Calculated properties

| Crystal | Symmetry | Functional | Remark | Bulk modulus [GPa] | observed |
|---|---|---|---|---|---|
| ZnCd3S3Te | R3m | Stillinger-Weber (force field) | - | 62 | - |
| Pb2CdSe3 | P-3m1 | PET-OMat-S (machine-learned potential) | - | 50 | - |
| MoYN3 | P21/m | PET-OMAD-S (machine-learned potential) | - | 131 | - |
| SrAgCuGe2 | F222 | MACE-MPA-0 (machine-learned potential) | - | 61 | - |
| Fe2Mn | P-3m1 | PET-OMat-S (machine-learned potential) | - | 187 | - |
| CuAu3Ag3 | Imm2 | PBEsol | - | 148 | - |
| Co2Ni7PtPd2 | I4mm | EAM (force field) | - | 170 | - |
| Al4Cu2Co | R-3m | PBEsol | - | 124 | - |
| TaSe2 | C2/m | rVV10 | - | 44 | TaSe2 (phase not stated): bulk modulus = 44 GPa |
| Ni5Pd2Fe | I4/mmm | MACE-MPA-0 (machine-learned potential) | - | 195 | - |
| Mn2CrSrF8 | Cmmm | SevenNet-l3i5 (machine-learned potential) | not the ground state | 65 | - |
| Mn2SrGe2 | Fmmm | SevenNet-l3i5 (machine-learned potential) | doubtful: it relaxed to a cell whose proportions differ from the given one's by over 8% | 51 | - |
| Sn2Ag3AuNi6 | P3m1 | r2SCAN | - | 126 | - |
| ZrTiTaGe2 | Cmmm | PBEsol | - | 161 | - |
| ordered Ta0.75Nb0.25W | Pmmm | PBEsol | - | 260 | - |
| Ca4TeSF4 | Cmmm | PBEsol | doubtful: it relaxed to a cell whose proportions differ from the given one's by over 8% | 64 | - |